Computed values

OH-terminated amorphous HfO$_{2}$ (6.7 OH nm⁻²), HfI4 adsorbed on a full inhibitor layer of bis(dimethylamino)dimethylsilane (bound by SiMe2(NMe2)2 + H* → SiC4H12N* + C2H7N; 1.7 per nm²), 1.19 nm² supercell
functional: transition-state theory on r2SCAN+rVV10
remark: not checked against measurements; one patch of a glass that a learned potential made; with estimated vibrations
Arrhenius E$_{a}$ for molecular desorption at 250 °C: 0.50 eV
log10 of the prefactor of molecular desorption in s⁻¹ at 250 °C: 17.8
base-10 logarithm of the rate constant for desorption of the intact molecule in s⁻¹ at 150 °C: 11.8
base-10 logarithm of the rate constant for desorption of the intact molecule in s⁻¹ at 250 °C: 13.0